LDA run on Cu3Au-type PdCu3, (111) facet, thickness t = 8.6 Å (remark: doubtful: it includes the strain energy of another functional's geometry) finished: surface energy = 1.91 J/m²
r2SCAN run on Ni-Zn-Al compound NiZnAl4 (I422), (100) facet, thickness t = 9.1 Å finished: mean distance to the nearest neighbour = 2.416 Å, distance between the film's outermost nuclei = 7.469 Å, shortest distance between two atoms = 2.366 Å
r2SCAN run on titanium tantalum aluminum carbide (TiTaAlC) (P-3m1), (11-20) facet, thickness t = 7.7 Å finished: surface energy = 2.80 J/m²
PBE run on rocksalt scandium antimonide, (001) facet, thickness t = 14.7 Å finished: surface energy = 0.53 J/m²
PBE run on NiCu (P-6m2), (11-20) surface, 6.2 Å film finished: work function = 4.58 eV
PBEsol run on lead metagermanate (C2/m), V_O^{0} center (next to 2 Ge), 30 atoms/cell finished: mean outward shift of the defect site's first shell of neighbours = 0.137 Å, largest shift of a host atom = 1.191 Å
r2SCAN run on Mg3Zn2O5 (Immm), (001) surface, 22.7 Å film finished: ionization potential = 5.93 eV
PBE run on Cu-Al compound Cu2Al3 (P-3m1) finished: formation energy = -0.17 eV per atom
r2SCAN run on D0a NbNi3, (100) facet, thickness t = 6.4 Å finished: density of states within about 0.2 eV of the Fermi level = 0.473 states/eV per atom
LDA run on Co-Cu-Al compound Co2Cu2Al (Imm2), (110) facet, thickness t = 4.1 Å finished: density of states within about 0.2 eV of the Fermi level = 0.849 states/eV per atom, spin polarisation near the Fermi level = -48.66 %, largest spin moment on one atom = 1.525 μB
rSCAN run on ordered AlSe0.5S0.5, Al_Se^{0} center in a sheet, 36 atoms/cell finished: net spin moment of the cell = 1 μB, largest spin moment on one atom = 0.057 μB
PBE run on Si6CGe5 (Pmm2), In substituting for Si (site 2 of 4), 1 in 12 (remark: doubtful) finished: substitution energy = -0.23 eV
PBEsol run on ZnSe, (10-10) film, about 14 Å thick, with S for the outermost Se finished: mean distance to the nearest neighbour = 2.360 Å, height between the outermost atoms = 11.45 Å, distance from a replaced site to the nearest atom of the rest of the film = 2.208 Å
MACE-MPA-0+D3(BJ) (machine-learned potential) run on ordered Cd0.25Zn0.75O (P3m1), V_Zn^{0} center (site 1 of 3), pure-element reservoirs, 32-atom supercell finished: formation energy = 4.98 eV
MACE-MPA-0 (machine-learned potential) run on ordered BaGe0.5Si0.5 (Amm2) finished: lowest optical phonon at the zone centre (negative if imaginary) = 65.56 cm⁻¹
PBEsol run on ordered Mg0.5Cd0.25Zn0.25O (P4mm), (110) facet, thickness t = 8.8 Å finished: ionization potential = 4.85 eV